First-principles data

1. Al2CO (P-4m2, #115), +4.5% biaxial strain in the (001) plane, other dimensions held: DFT (LDA) theoretical energy gap 1.22 eV
2. CsGeF3 (P2_1/m, #11): hybrid DFT (HSE06) theoretical energy gap 4.91 eV
3. Al2BeTe3Se (P1, #1): hybrid DFT (HSE06) theoretical energy gap 2.43 eV
4. Al2Sr3O6 (I4/mmm, #139): mBJ theoretical energy gap 4.05 eV [lab value: Al2Sr3O6 (Pa-3): band gap 6.3 eV]
5. HfHgLaP3 (P2_1/m, #11), on the lattice of LaHgHfAs3: r²SCAN-L theoretical energy gap 0.00 eV
6. GaInLi2Te4 (I-42m, #121): r²SCANh theoretical energy gap 1.71 eV
7. delafossite AlCuO2 (R-3m, #166): WC theoretical energy gap 1.93 eV
8. CN (Pnnm, #58), +1% biaxial strain in the (010) plane, other dimensions held: DD-r²SCANH theoretical energy gap 5.55 eV
9. PtRh2Co (I-4m2, #119): DFT (r2SCAN) theoretical energy gap 0.00 eV
10. AlScF6 (R-3, #148): hybrid DFT (HSE06) theoretical energy gap 9.29 eV
11. Ba3CaS4 (P4/mmm): DD-RSH-CAM theoretical energy gap 3.81 eV
12. rock-salt BaO (Fm-3m): DFT (LDA) theoretical energy gap 1.73 eV [lab value: band gap 4.2 eV (single crystal)]
13. CuAuCa2 (Amm2, #38): DFT (LDA) theoretical energy gap 0.00 eV
14. Mg2K2AsSb (P4mm, #99): DFT (LDA) theoretical energy gap 1.08 eV
15. Ga3Ni2V (P4/mmm, #123): DFT (r2SCAN) theoretical energy gap 0.00 eV
16. SnCuLaS3 (P2_1/m, #11): HSEsol theoretical energy gap 1.89 eV
17. Al2S3 (I4_1md, #109), on the lattice of Ga2S3: hybrid DFT (HSE06) theoretical energy gap 4.30 eV [lab value: unstrained Al2S3 (P61): band gap 4.1 eV]
18. CdZn2HgSSe3 (Cm, #8), -1.5% biaxial strain in the (001) plane: hybrid DFT (HSE06) theoretical energy gap 1.29 eV
19. Ga3RuAl2 (R-3m, #166), on the lattice of Mg2RuGa3: mBEEF theoretical energy gap 0.00 eV
20. CdZnMg4S6 (C2/m, #12), at 20 GPa: DD-RSH-CAM theoretical energy gap 3.42 eV
21. PdNi5Mg3Sb3 (Imm2, #44): DFT (PBEsol) theoretical energy gap 0.00 eV
22. SnPbTe2 (R-3m, #166): DFT (PBEsol) theoretical energy gap 0.23 eV
23. CMo2 (P-3m1, #164): hybrid DFT (HSE06) theoretical energy gap 0.00 eV [lab value: CMo2 (hexagonal, L'3 type, P63/mmc): band gap 0 eV (a metal, no gap)]
24. Al2Ga4AsP5 (Cm, #8): optB88-vdW theoretical energy gap 1.49 eV